DFT results

Compound	Symmetry	Theory	ΔHf [eV/atom]
lutetium zirconium nitride (Lu2ZrN3)	P-3m1, trigonal	mBEEF	-1.93